Computed values

PET-OMat-S (machine-learned potential) gives Fe3CoPtNi (space group P3m1) (-2.25% biaxial strain in the (0001) plane) an E(ε) − E(0) of 14.29 meV/atom and an average in-plane stress (tensile positive) of -8.619 GPa. DFT (PBE) predicts that Co$_{4}$MgGe (space group P-6m2) (external pressure of 10 GPa) has a unit-cell edge length a of 4.055 angstrom, a c of 4.814 angstrom, a calculated density of 8.058 g cm⁻³, a mean nearest-neighbour (NN) spacing of 2.357 angstrom, a minimum distance from Ge to its nearest neighbors of 2.341 angstrom and a largest Ge–ligand distance in the first coordination shell of 2.628 angstrom. GFN1-xTB (tight binding) gives SnGe$_{7}$Si$_{4}$ (space group P3m1) (under biaxial strain of +1% in the (0001) plane) an average volume per atom of 24.5 A^3/atom. DFT (PBE) predicts that FeCO$_{3}$ (space group R-3c) (external pressure of 5 GPa) has a total magnetic moment per atom of 0.80 μB per atom. WC predicts that WMoN (space group Imma) has a density of states within about 0.2 eV of the Fermi energy of 0.501 states/eV per atom. PET-OMat-S (machine-learned potential) gives ScInAlN$_{3}$ (space group Imm2) (remark: without LO-TO splitting) a maximum zone-center phonon frequency (no LO-TO splitting) of 582 cm^-1. r2SCAN meta-GGA gives TiTaNbC$_{3}$ (space group I4mm) (under biaxial strain of +1.6% in the (001) plane) an ε$_{zz}$ (z normal to the (001) plane) of -0.651 %. DFT (PBE) predicts that Fe$_{5}$CuSe$_{6}$ (space group R-3) has an average volume per atom of 16.1 A^3/atom. DFT (PBE) gives Pt2NiCuAl4 (space group Amm2) (+4.5% shear strain between [001] and [010]) a density of states within about 0.2 eV of the Fermi energy of 0.287 states/eV per atom, an E(ε) − E(0) of 7.734 meV/atom and a τ$_{shear}$ of 3.937 GPa. DFT (PBE) predicts that CuAlCr$_{4}$S$_{8}$ (space group F-43m) (under biaxial strain of +0.75% in the (001) plane) (remark: without LO-TO splitting) has a maximum zone-center phonon frequency (no LO-TO splitting) of 394 cm^-1. DFT (PBE) gives Sc$_{8}$AlInN$_{10}$ (space group R-3m) (external pressure of 6 GPa) a calculated minimum direct energy gap of 1.129 eV. DFT-LDA predicts that ZrTiSe$_{2}$Te$_{2}$ (space group P2/m) (under biaxial strain of -2.4% in the (001) plane) has an average volume per atom of 23.9 A^3/atom. DFT (PBEsol) predicts that TiTaSi$_{4}$ (space group Amm2) has an average volume per atom of 14.3 A^3/atom. PBE+D3(BJ) gives Se$_{3}$As$_{2}$S$_{11}$ (space group P-1) (remark: doubtful) an electron band mass of 0.55 m_0. DFT (PBE) predicts that wurtzite SiGe has a polycrystalline longitudinal sound velocity of 6.227 km/s, a S-wave velocity of the polycrystalline material of 3.817 km/s and a Debye temperature from elastic wave velocities of 448.5 K. PET-OMAD-S (machine-learned potential) predicts that InGaZnO$_{4}$ (space group R3m) (under biaxial strain of -1.5% in the (0001) plane) has an E(ε) − E(0) of 4.632 meV/atom and an average in-plane stress (tensile positive) of -4.306 GPa. PET-OMAD-S (machine-learned potential) gives ScBN2 (space group P4/mmm) (remark: without LO-TO splitting) a maximum zone-center phonon frequency (no LO-TO splitting) of 745 cm^-1. DFT (PBEsol) predicts that MnCoAsCl (space group P3m1) (external pressure of 4 GPa) has a unit-cell edge length a of 3.299 angstrom, a c of 5.946 angstrom, a calculated density of 6.646 g cm⁻³ and a mean nearest-neighbour (NN) spacing of 2.356 angstrom. r2SCAN meta-GGA gives HfZrN (space group Cmmm) (ε_[010] = +2%, uniaxial) a unit-cell edge length a of 7.494 angstrom, a lattice constant b of 7.820 angstrom, a c of 3.263 angstrom, a calculated density of 9.857 g cm⁻³, a mean nearest-neighbour (NN) spacing of 2.244 angstrom and a minimum distance from N to its nearest neighbors of 2.223 angstrom. DFT (PBEsol) predicts that wurtzite ZnS (space group P63mc) (-0.8% biaxial strain in the (0001) plane) has a calculated energy gap of 2.16 eV. Experiment gives unstrained ZnS (2H, P63mc) a band gap of 3.91 eV (2 K, gap at Gamma). EAM (force field) gives TiWAl$_{6}$ (space group P4/mmm) (remark: doubtful: it relaxed to a cell whose proportions differ from the given one's by over 8%; without LO-TO splitting) a maximum zone-center phonon frequency (no LO-TO splitting) of 286 cm^-1. vdW-DF2 predicts that rutile NbO$_{2}$ (space group P4$_{2}$/mnm) has a heat of formation of -2.85 eV/atom. In experiments on it, the formation enthalpy is -797 kJ/mol (rutile type). SevenNet-0 (machine-learned potential) gives Ca$_{2}$SSe (space group P3m1) (lattice fixed to that of Cd$_{2}$SSe) a c$_{11}$ of 69.85 GPa, a c$_{12}$ of 68.18 GPa, a c$_{13}$ of 68.42 GPa, a c$_{33}$ of 47.40 GPa and a c$_{44}$ of 0.93 GPa. DFT (PBEsol) predicts that RbAg$_{4}$In$_{6}$ (space group P-6m2) (external pressure of 2 GPa) has a density of states within about 0.4 eV of the Fermi energy of 0.311 states/eV per atom. MACE-MPA-0 (machine-learned potential) predicts that KGdSn2O6 (space group P4/mmm) has a G$_{H}$ of 84.52 GPa, an aggregate Young's modulus Y (VRH) of 213.8 GPa, a c$_{11}$ of 276.9 GPa, a c$_{12}$ of 73.27 GPa, a c$_{13}$ of 90.62 GPa and a c$_{33}$ of 305.1 GPa. DFT (PBEsol) predicts that Bi$_{2}$FeAlO$_{6}$ (space group P4/mmm) has a unit-cell edge length a of 3.758 angstrom, a c of 7.594 angstrom, a calculated density of 9.241 g cm⁻³, a mean nearest-neighbour (NN) spacing of 2.036 angstrom, a minimum distance from O to its nearest neighbors of 1.879 angstrom and a largest O–ligand distance in the first coordination shell of 1.911 angstrom. optB88-vdW gives rock-salt HfN (space group Fm-3m) a heat of formation of -2.13 eV/atom. As measured, it has a formation enthalpy of -88.2 kcal/mol (B1, 298 K). DFT (PBEsol) predicts that HfVO$_{4}$ (space group I-4m2) has an average volume per atom of 12.4 A^3/atom. DFT (PBE) gives melonite (NiTe$_{2}$) (ε = -3% along [0001], all other strain components zero) a density of states within about 0.2 eV of the Fermi energy of 0.504 states/eV per atom and a Fermi velocity averaged over the Fermi surface of 6.191 10⁵ m/s. MACE-MPA-0 (machine-learned potential) gives CaIn2Si2 (space group P4mm) a c$_{11}$ of 43.67 GPa, a c$_{12}$ of 19.33 GPa, a c$_{13}$ of 22.39 GPa, a c$_{33}$ of 37.54 GPa and a c$_{44}$ of -4.16 GPa. PBE+D3 predicts that BrF$_{3}$ (space group Cmc2$_{1}$) ((001) in-plane biaxial strain of +1%, no out-of-plane cell relaxation) has a hole eff. mass (directional harmonic avg.) of 2.161 m_0. r2SCAN meta-GGA gives YSc4GaN6 (space group Cm) (-0.5% biaxial strain in the (100) plane) an electron band mass of 0.30 m_0.